crystalline TiN/a-ZrO2, with 2 O/nm² at the interface was studied in r2SCAN (remark: a learned potential made the glass; this method failed its lab check), where its effective work function equals 4.103 eV.